Calculated properties

elementary step WOCl* + * → WO* + Cl* on W(110); harmonic transition-state theory on optB88-vdW//rev-vdW-DF2 (remark: the same calculation in rev-vdW-DF2 missed its lab check on barriers); log10 of the forward rate constant in s⁻¹ (200 °C) 4.9; log10 of the forward rate constant in s⁻¹ (300 °C) 6.3; log10 of the forward rate constant in s⁻¹ (400 °C) 7.3; log10 of the backward rate constant in s⁻¹ (300 °C, per site at unit coverages) 11.8
SiCl2CH3* → CH3* + SiCl2* on Ir(111); harmonic transition-state theory on optB88-vdW//rev-vdW-DF2 (remark: the same calculation in rev-vdW-DF2 missed its lab check on barriers); log10 of the forward rate constant in s⁻¹ (200 °C) 4.5; log10 of the forward rate constant in s⁻¹ (300 °C) 5.8; log10 of the forward rate constant in s⁻¹ (400 °C) 6.8; log10 of the backward rate constant in s⁻¹ (300 °C, per site at unit coverages) 4.3
elementary step RuOF4* + * → RuOF3* + F* on Ru(0001); harmonic transition-state theory on rev-vdW-DF2 (remark: this method missed its lab check on barriers); log10 of the forward rate constant in s⁻¹ (200 °C) 10.8; log10 of the forward rate constant in s⁻¹ (300 °C) 11.2; log10 of the forward rate constant in s⁻¹ (400 °C) 11.5; log10 of the backward rate constant in s⁻¹ (300 °C, per site at unit coverages) 6.6; log10 of the reaction probability per collision from the gas (300 °C) 0.0
CC(O)CHCO* → CHC(C)O* + CO* on Rh(211); harmonic transition-state theory on RPBE//rev-vdW-DF2; log10 of the forward rate constant in s⁻¹ (200 °C) 12.5; log10 of the forward rate constant in s⁻¹ (300 °C) 12.8; log10 of the forward rate constant in s⁻¹ (400 °C) 13.0; log10 of the backward rate constant in s⁻¹ (300 °C, per site at unit coverages) 0.8
the reaction Al(N(CH3)2)(Cp)* → Al(N(CH3)2)* + (Cp)* on Al-terminated Al3Ta(110); harmonic transition-state theory on RPBE//rev-vdW-DF2; log10 of the forward rate constant in s⁻¹ (200 °C) -1.0; log10 of the forward rate constant in s⁻¹ (300 °C) 1.4; log10 of the forward rate constant in s⁻¹ (400 °C) 3.0; log10 of the backward rate constant in s⁻¹ (300 °C, per site at unit coverages) 5.5
reaction HCl* → Cl* + H* on Si-terminated tetragonal MoSi2(112) precovered with 4.8 Si per nm², 1.24 nm² cell; harmonic transition-state theory on optB88-vdW//rev-vdW-DF2 (remark: the same calculation in rev-vdW-DF2 missed its lab check on clean surfaces' barriers); log10 of the forward rate constant in s⁻¹ (200 °C) 10.5; log10 of the forward rate constant in s⁻¹ (300 °C) 10.7; log10 of the forward rate constant in s⁻¹ (400 °C) 10.8; log10 of the reaction probability per collision from the gas (300 °C) -0.4
reaction Mo(EtCp)2* → Mo(cyclo[C(CH2CH2)CHCHCHCH])(EtCp)* + H* on Mo(110); harmonic transition-state theory on r2SCAN+rVV10//rev-vdW-DF2 (remark: the same calculation in rev-vdW-DF2 missed its lab check on barriers); log10 of the forward rate constant in s⁻¹ (200 °C) 5.6; log10 of the forward rate constant in s⁻¹ (300 °C) 6.8; log10 of the forward rate constant in s⁻¹ (400 °C) 7.7; log10 of the backward rate constant in s⁻¹ (300 °C, per site at unit coverages) 1.4
elementary step CH3C(N)N* + * → CH3CN* + N* on Co(0001); harmonic transition-state theory on optB88-vdW//rev-vdW-DF2 (remark: the same calculation in rev-vdW-DF2 missed its lab check on barriers; the program warned about an electronic state); log10 of the forward rate constant in s⁻¹ (200 °C) 5.4; log10 of the forward rate constant in s⁻¹ (300 °C) 6.8; log10 of the forward rate constant in s⁻¹ (400 °C) 7.8; log10 of the backward rate constant in s⁻¹ (300 °C, per site at unit coverages) 3.2
reaction CNH(a) → CN(a) + H(a) on IrSi(011), Si termination, b < a < c axis convention; harmonic transition-state theory on r2SCAN+rVV10//rev-vdW-DF2 (remark: the same calculation in rev-vdW-DF2 missed its lab check on barriers); log10 of the forward rate constant in s⁻¹ (200 °C) 1.1; log10 of the forward rate constant in s⁻¹ (300 °C) 3.2; log10 of the forward rate constant in s⁻¹ (400 °C) 4.7; log10 of the backward rate constant in s⁻¹ (300 °C, per site at unit coverages) 3.7
the reaction SiI3OC(CH3)(CHC(CH3)(O))* → SiI2OC(CH3)(CHC(CH3)(O))* + I* on Si-terminated CoSi2(111); harmonic transition-state theory on r2SCAN+rVV10//rev-vdW-DF2 (remark: the same calculation in rev-vdW-DF2 missed its lab check on barriers; a lower, chelated state may have been missed); log10 of the forward rate constant in s⁻¹ (200 °C) 8.8; log10 of the forward rate constant in s⁻¹ (300 °C) 9.6; log10 of the forward rate constant in s⁻¹ (400 °C) 10.1
step in which adsorbed CCHCHCHC and adsorbed O react to give adsorbed CCHCCHC and adsorbed OH on Ni(111); harmonic transition-state theory on optB88-vdW//rev-vdW-DF2 (remark: the same calculation in rev-vdW-DF2 missed its lab check on barriers; a much lower path may exist); log10 of the forward rate constant in s⁻¹ (200 °C, per site at unit coverages) -8.4; log10 of the forward rate constant in s⁻¹ (300 °C, per site at unit coverages) -4.6; log10 of the forward rate constant in s⁻¹ (400 °C, per site at unit coverages) -2.0; log10 of the backward rate constant in s⁻¹ (300 °C, per site at unit coverages) 3.9
the reaction CH3CCH* → CH3CC* + H* on Al/Rh-terminated RhAl(110); harmonic transition-state theory on RPBE//rev-vdW-DF2; log10 of the forward rate constant in s⁻¹ (200 °C) 1.3; log10 of the forward rate constant in s⁻¹ (300 °C) 3.6; log10 of the forward rate constant in s⁻¹ (400 °C) 5.2; log10 of the backward rate constant in s⁻¹ (300 °C, per site at unit coverages) 6.5; log10 of the reaction probability per collision from the gas (300 °C) -1.6
elementary step *NH2 + *O → *NH + *OH on the Si-terminated RhSi(011) surface (MnP structure, b < a < c); harmonic transition-state theory on optB88-vdW//rev-vdW-DF2 (remark: the same calculation in rev-vdW-DF2 missed its lab check on barriers); log10 of the forward rate constant in s⁻¹ (200 °C, per site at unit coverages) 10.3; log10 of the forward rate constant in s⁻¹ (300 °C, per site at unit coverages) 10.8; log10 of the forward rate constant in s⁻¹ (400 °C, per site at unit coverages) 11.1; log10 of the backward rate constant in s⁻¹ (300 °C, per site at unit coverages) 13.1
reaction RuH2(PF3)4* + H* → RuH(PF3)4* + H2* on Al-terminated RuAl(100); harmonic transition-state theory on RPBE//rev-vdW-DF2; log10 of the forward rate constant in s⁻¹ (200 °C, per site at unit coverages) 10.1; log10 of the forward rate constant in s⁻¹ (300 °C, per site at unit coverages) 10.5; log10 of the forward rate constant in s⁻¹ (400 °C, per site at unit coverages) 10.8; log10 of the backward rate constant in s⁻¹ (300 °C, per site at unit coverages) 2.1
reaction TiCp2* → Ti(cyclo[CCHCHCHCH])(Cp)* + H* on Si-terminated C54-TiSi2(111); harmonic transition-state theory on rev-vdW-DF2 (remark: this method missed its lab check on barriers); log10 of the forward rate constant in s⁻¹ (200 °C) 8.8; log10 of the forward rate constant in s⁻¹ (300 °C) 9.3; log10 of the forward rate constant in s⁻¹ (400 °C) 9.7; log10 of the backward rate constant in s⁻¹ (300 °C, per site at unit coverages) 3.9
CH2NH2(ads) → CHNH2(ads) + H(ads) on Al-terminated γ-TiAl(110); harmonic transition-state theory on RPBE//rev-vdW-DF2; log10 of the forward rate constant in s⁻¹ (200 °C) 1.5; log10 of the forward rate constant in s⁻¹ (300 °C) 3.5; log10 of the forward rate constant in s⁻¹ (400 °C) 4.9; log10 of the backward rate constant in s⁻¹ (300 °C, per site at unit coverages) 4.7